Calculated properties

Ga2Al4O7 (space group P-3) by r²SCAN => net magnetization 0.00 μ_B/atom
Ra2TiO4 (space group No. 14) by HSE06 => ΔHf -3.01 eV per atom
PtZrIrS5 (space group No. 11) by r²SCAN+rVV10 => calculated density 6.78 g/cm^3, energy relative to competing phases 56 meV/atom, atomisation energy per atom 5.33 eV per atom
Ca2FeRh4B4 (space group No. 69) by PBEsol => bulk modulus B 160 GPa
MnRhO2(SeO3) (space group Pmma) by r²SCAN+U+rVV10 => calculated bandgap 0.00 eV
Fr2AgInBr6 (space group No. 225) by HSEsol => volume per atom 33.0 Å³ per atom
BaMo2TcO9 (space group P-3m1) by r²SCAN+U => ΔHf -2.10 eV per atom
ScRhB (space group Pbam) by r²SCAN => ΔHf -0.84 eV per atom
Rh3V2O10 (space group No. 14) by r²SCAN+rVV10 (remark: the magnetic order is undecided) => net magnetization 0.07 μ_B/atom
FeAl (space group P4/mmm) by r²SCAN+rVV10 => calculated density 5.50 g/cm^3, atomisation energy per atom 4.53 eV per atom, N(EF) 0.517 per eV per atom; vs expt.: FeAl (Pm-3m): density = 5.56 g/cm³
Pt2CrTiO6 (space group No. 6) by r²SCAN+U => ΔHf -1.76 eV per atom
Ba2NiGe2P5 (space group P-1) by r²SCAN (remark: the magnetic order is undecided) => maximum magnetic moment on an individual atom 0.49 μ_B, magnetic polarization J 0.00 T, magnitude of the spin polarization at the Fermi level 0.00 %, energy advantage of parallel spin alignment over the best alternative arrangement 0.0 meV per magnetic atom
TmCrGe (space group No. 129) by r²SCAN => ΔHf -0.65 eV per atom
MgBeS2 (space group Pmn21) by r²SCAN+rVV10 => ΔHf -1.42 eV per atom
Cu3Sb (space group No. 225), treated as non-magnetic by r²SCAN+rVV10 => calculated density 8.97 g/cm^3, atomisation energy per atom 3.59 eV per atom, N(EF) 0.254 per eV per atom
Ti8OsCu2Te (space group P-1) by HSE06+D3 => ΔHf -0.33 eV per atom